{"compound": "BaCa₂Au₉", "space_group": "R3̄m, no. 166", "method": "r2SCAN meta-GGA", "plasma frequency [eV]": 3.88, "rms Fermi velocity [×10⁵ m/s]": 5.85, "resistivity times mean free path [×10⁻¹⁶ Ω m²]": 21.6, "lowest plasma frequency [eV]": 3.67, "highest plasma frequency [eV]": 4.27, "resistivity times mean free path along best axis [×10⁻¹⁶ Ω m²]": 19.2}
{"compound": "Sr₃MgGa₃", "space_group": "Cmcm, no. 63", "method": "r2SCAN meta-GGA", "plasma frequency [eV]": 2.70, "rms Fermi velocity [×10⁵ m/s]": 3.62, "resistivity times mean free path [×10⁻¹⁶ Ω m²]": 26.5, "lowest plasma frequency [eV]": 1.66, "highest plasma frequency [eV]": 3.18, "resistivity times mean free path along best axis [×10⁻¹⁶ Ω m²]": 20.3}
{"compound": "Mn₇AuN₂", "space_group": "P4/mmm, no. 123", "method": "r2SCAN meta-GGA", "plasma frequency [eV]": 3.03, "rms Fermi velocity [×10⁵ m/s]": 3.98, "resistivity times mean free path [×10⁻¹⁶ Ω m²]": 22.8, "lowest plasma frequency [eV]": 3.02, "highest plasma frequency [eV]": 3.05, "resistivity times mean free path along best axis [×10⁻¹⁶ Ω m²]": 22.6}
{"compound": "VCrAlC", "space_group": "P6₃mc, no. 186", "method": "r2SCAN meta-GGA", "plasma frequency [eV]": 2.07, "rms Fermi velocity [×10⁵ m/s]": 1.91, "resistivity times mean free path [×10⁻¹⁶ Ω m²]": 24.0, "lowest plasma frequency [eV]": 1.58, "highest plasma frequency [eV]": 2.27, "resistivity times mean free path along best axis [×10⁻¹⁶ Ω m²]": 21.0}
{"compound": "CaZn17Al", "space_group": "R3m", "method": "r2SCAN meta-GGA", "plasma frequency [eV]": 4.94, "rms Fermi velocity [×10⁵ m/s]": 7.09, "resistivity times mean free path [×10⁻¹⁶ Ω m²]": 15.6, "lowest plasma frequency [eV]": 4.92, "highest plasma frequency [eV]": 4.95, "resistivity times mean free path along best axis [×10⁻¹⁶ Ω m²]": 15.5}
{"compound": "HfPd₄Au₃", "space_group": "P4/mmm, no. 123", "method": "r2SCAN meta-GGA", "plasma frequency [eV]": 4.00, "rms Fermi velocity [×10⁵ m/s]": 6.80, "resistivity times mean free path [×10⁻¹⁶ Ω m²]": 22.7, "lowest plasma frequency [eV]": 2.96, "highest plasma frequency [eV]": 4.43, "resistivity times mean free path along best axis [×10⁻¹⁶ Ω m²]": 19.1}
{"compound": "Nb₁₂Bi₃Sb", "space_group": "Pmmm, no. 47", "method": "r2SCAN meta-GGA", "plasma frequency [eV]": 2.00, "rms Fermi velocity [×10⁵ m/s]": 2.98, "resistivity times mean free path [×10⁻¹⁶ Ω m²]": 40.0, "lowest plasma frequency [eV]": 1.94, "highest plasma frequency [eV]": 2.09, "resistivity times mean free path along best axis [×10⁻¹⁶ Ω m²]": 38.2}
{"compound": "CuAu5", "space_group": "P4/mmm", "method": "r2SCAN meta-GGA", "plasma frequency [eV]": 8.55, "rms Fermi velocity [×10⁵ m/s]": 13.1, "resistivity times mean free path [×10⁻¹⁶ Ω m²]": 9.05, "lowest plasma frequency [eV]": 8.47, "highest plasma frequency [eV]": 8.59, "resistivity times mean free path along best axis [×10⁻¹⁶ Ω m²]": 8.92}
{"compound": "Y₂PtAu", "space_group": "Amm2, no. 38", "method": "r2SCAN meta-GGA", "plasma frequency [eV]": 4.26, "rms Fermi velocity [×10⁵ m/s]": 5.35, "resistivity times mean free path [×10⁻¹⁶ Ω m²]": 15.7, "lowest plasma frequency [eV]": 3.37, "highest plasma frequency [eV]": 4.82, "resistivity times mean free path along best axis [×10⁻¹⁶ Ω m²]": 12.8}
{"compound": "GdOsIrSi₂", "space_group": "I4̄m2, no. 119", "method": "r2SCAN meta-GGA", "plasma frequency [eV]": 4.24, "rms Fermi velocity [×10⁵ m/s]": 6.19, "resistivity times mean free path [×10⁻¹⁶ Ω m²]": 17.5, "lowest plasma frequency [eV]": 3.72, "highest plasma frequency [eV]": 5.13, "resistivity times mean free path along best axis [×10⁻¹⁶ Ω m²]": 12.0}
{"compound": "YMnSi", "space_group": "P4/nmm, no. 129", "method": "r2SCAN meta-GGA", "plasma frequency [eV]": 0.91, "rms Fermi velocity [×10⁵ m/s]": 1.30, "resistivity times mean free path [×10⁻¹⁶ Ω m²]": 83.0, "lowest plasma frequency [eV]": 0.83, "highest plasma frequency [eV]": 1.05, "resistivity times mean free path along best axis [×10⁻¹⁶ Ω m²]": 64.2}
{"compound": "Li₇CuSi₂", "space_group": "Pnma, no. 62", "method": "r2SCAN meta-GGA", "plasma frequency [eV]": 2.23, "rms Fermi velocity [×10⁵ m/s]": 3.99, "resistivity times mean free path [×10⁻¹⁶ Ω m²]": 43.0, "lowest plasma frequency [eV]": 1.40, "highest plasma frequency [eV]": 3.10, "resistivity times mean free path along best axis [×10⁻¹⁶ Ω m²]": 24.7}
{"compound": "Pt₅Ge₂", "space_group": "P4/mmm, no. 123", "method": "r2SCAN meta-GGA", "plasma frequency [eV]": 2.42, "rms Fermi velocity [×10⁵ m/s]": 5.34, "resistivity times mean free path [×10⁻¹⁶ Ω m²]": 45.9, "lowest plasma frequency [eV]": 2.41, "highest plasma frequency [eV]": 2.43, "resistivity times mean free path along best axis [×10⁻¹⁶ Ω m²]": 43.0}
{"compound": "CaScNi₄", "space_group": "F4̄3m, no. 216", "method": "r2SCAN meta-GGA", "plasma frequency [eV]": 3.75, "rms Fermi velocity [×10⁵ m/s]": 2.75, "resistivity times mean free path [×10⁻¹⁶ Ω m²]": 10.3}
{"compound": "Fe2N", "space_group": "P-1", "method": "r2SCAN meta-GGA", "plasma frequency [eV]": 2.13, "rms Fermi velocity [×10⁵ m/s]": 1.94, "resistivity times mean free path [×10⁻¹⁶ Ω m²]": 22.3, "lowest plasma frequency [eV]": 2.00, "highest plasma frequency [eV]": 2.20, "resistivity times mean free path along best axis [×10⁻¹⁶ Ω m²]": 20.9}
{"compound": "Mn2FePt5", "space_group": "Cmmm", "method": "r2SCAN meta-GGA", "plasma frequency [eV]": 3.89, "rms Fermi velocity [×10⁵ m/s]": 4.52, "resistivity times mean free path [×10⁻¹⁶ Ω m²]": 16.8, "lowest plasma frequency [eV]": 3.56, "highest plasma frequency [eV]": 4.46, "resistivity times mean free path along best axis [×10⁻¹⁶ Ω m²]": 13.2}
{"compound": "NiAs-type IrSn", "method": "r2SCAN meta-GGA", "plasma frequency [eV]": 6.42, "rms Fermi velocity [×10⁵ m/s]": 9.18, "resistivity times mean free path [×10⁻¹⁶ Ω m²]": 11.3, "lowest plasma frequency [eV]": 5.32, "highest plasma frequency [eV]": 6.91, "resistivity times mean free path along best axis [×10⁻¹⁶ Ω m²]": 10.1}
{"compound": "Pd₅Pt₄Si₄", "space_group": "I4/m, no. 87", "method": "r2SCAN meta-GGA", "plasma frequency [eV]": 3.86, "rms Fermi velocity [×10⁵ m/s]": 6.22, "resistivity times mean free path [×10⁻¹⁶ Ω m²]": 21.7, "lowest plasma frequency [eV]": 3.28, "highest plasma frequency [eV]": 4.82, "resistivity times mean free path along best axis [×10⁻¹⁶ Ω m²]": 14.9}
{"compound": "Mg3IrBi", "space_group": "Pmma", "method": "r2SCAN meta-GGA", "plasma frequency [eV]": 5.14, "rms Fermi velocity [×10⁵ m/s]": 8.86, "resistivity times mean free path [×10⁻¹⁶ Ω m²]": 17.7, "lowest plasma frequency [eV]": 4.02, "highest plasma frequency [eV]": 6.51, "resistivity times mean free path along best axis [×10⁻¹⁶ Ω m²]": 12.7}
{"compound": "ScRhPtAu", "space_group": "Pmmm, no. 47", "method": "r2SCAN meta-GGA", "plasma frequency [eV]": 4.23, "rms Fermi velocity [×10⁵ m/s]": 3.80, "resistivity times mean free path [×10⁻¹⁶ Ω m²]": 11.5, "lowest plasma frequency [eV]": 3.99, "highest plasma frequency [eV]": 4.68, "resistivity times mean free path along best axis [×10⁻¹⁶ Ω m²]": 9.54}
{"compound": "AuIBr", "space_group": "P1̄, no. 2", "method": "r2SCAN+rVV10", "plasma frequency [eV]": 2.85, "rms Fermi velocity [×10⁵ m/s]": 4.48, "resistivity times mean free path [×10⁻¹⁶ Ω m²]": 29.2, "lowest plasma frequency [eV]": 0.32, "highest plasma frequency [eV]": 4.07, "resistivity times mean free path along best axis [×10⁻¹⁶ Ω m²]": 13.9}
{"compound": "SrMgPt₂Zn₂", "space_group": "P3̄m1, no. 164", "method": "r2SCAN meta-GGA", "plasma frequency [eV]": 5.10, "rms Fermi velocity [×10⁵ m/s]": 7.58, "resistivity times mean free path [×10⁻¹⁶ Ω m²]": 15.3, "lowest plasma frequency [eV]": 3.72, "highest plasma frequency [eV]": 5.67, "resistivity times mean free path along best axis [×10⁻¹⁶ Ω m²]": 12.6}
{"compound": "LiLaTl₂", "space_group": "Fm3̄m, no. 225", "method": "r2SCAN meta-GGA", "plasma frequency [eV]": 4.87, "rms Fermi velocity [×10⁵ m/s]": 8.21, "resistivity times mean free path [×10⁻¹⁶ Ω m²]": 18.0}
{"compound": "Ca₃YZr₂As₆", "space_group": "C2/m, no. 12", "method": "r2SCAN meta-GGA", "plasma frequency [eV]": 2.64, "rms Fermi velocity [×10⁵ m/s]": 5.23, "resistivity times mean free path [×10⁻¹⁶ Ω m²]": 39.1, "lowest plasma frequency [eV]": 2.12, "highest plasma frequency [eV]": 2.87, "resistivity times mean free path along best axis [×10⁻¹⁶ Ω m²]": 33.1}
{"compound": "Ho4IrIn", "space_group": "F-43m", "method": "r2SCAN meta-GGA", "plasma frequency [eV]": 1.27, "rms Fermi velocity [×10⁵ m/s]": 1.62, "resistivity times mean free path [×10⁻¹⁶ Ω m²]": 55.2}
{"compound": "Nb₅V₂Mo₄", "space_group": "C2/m, no. 12", "method": "r2SCAN meta-GGA", "plasma frequency [eV]": 6.24, "rms Fermi velocity [×10⁵ m/s]": 5.34, "resistivity times mean free path [×10⁻¹⁶ Ω m²]": 7.28, "lowest plasma frequency [eV]": 5.52, "highest plasma frequency [eV]": 7.22, "resistivity times mean free path along best axis [×10⁻¹⁶ Ω m²]": 5.62}
{"compound": "MgPdAu2", "space_group": "I-4m2", "method": "r2SCAN meta-GGA", "plasma frequency [eV]": 6.70, "rms Fermi velocity [×10⁵ m/s]": 11.0, "resistivity times mean free path [×10⁻¹⁶ Ω m²]": 12.2, "lowest plasma frequency [eV]": 5.79, "highest plasma frequency [eV]": 8.23, "resistivity times mean free path along best axis [×10⁻¹⁶ Ω m²]": 8.09}
{"compound": "Y₈SbP₃Te₄", "space_group": "R3̄m, no. 166", "method": "r2SCAN+rVV10", "plasma frequency [eV]": 3.26, "rms Fermi velocity [×10⁵ m/s]": 5.78, "resistivity times mean free path [×10⁻¹⁶ Ω m²]": 27.8, "lowest plasma frequency [eV]": 2.41, "highest plasma frequency [eV]": 3.61, "resistivity times mean free path along best axis [×10⁻¹⁶ Ω m²]": 22.8}
{"compound": "Y₆InGa₂", "space_group": "Immm, no. 71", "method": "r2SCAN meta-GGA", "plasma frequency [eV]": 1.27, "rms Fermi velocity [×10⁵ m/s]": 1.92, "resistivity times mean free path [×10⁻¹⁶ Ω m²]": 62.9, "lowest plasma frequency [eV]": 1.06, "highest plasma frequency [eV]": 1.48, "resistivity times mean free path along best axis [×10⁻¹⁶ Ω m²]": 44.9}
{"compound": "La₂PtZn", "space_group": "P2₁/m, no. 11", "method": "r2SCAN meta-GGA", "plasma frequency [eV]": 3.35, "rms Fermi velocity [×10⁵ m/s]": 4.08, "resistivity times mean free path [×10⁻¹⁶ Ω m²]": 19.0, "lowest plasma frequency [eV]": 3.19, "highest plasma frequency [eV]": 3.57, "resistivity times mean free path along best axis [×10⁻¹⁶ Ω m²]": 16.9}
{"compound": "Ca3Pd4In7", "space_group": "C2/m", "method": "r2SCAN meta-GGA", "plasma frequency [eV]": 3.95, "rms Fermi velocity [×10⁵ m/s]": 6.02, "resistivity times mean free path [×10⁻¹⁶ Ω m²]": 20.4, "lowest plasma frequency [eV]": 3.26, "highest plasma frequency [eV]": 4.93, "resistivity times mean free path along best axis [×10⁻¹⁶ Ω m²]": 13.4}
{"compound": "Ni3Cu", "space_group": "Imm2", "method": "r2SCAN meta-GGA", "plasma frequency [eV]": 5.98, "rms Fermi velocity [×10⁵ m/s]": 4.39, "resistivity times mean free path [×10⁻¹⁶ Ω m²]": 7.68, "lowest plasma frequency [eV]": 5.50, "highest plasma frequency [eV]": 6.56, "resistivity times mean free path along best axis [×10⁻¹⁶ Ω m²]": 5.93}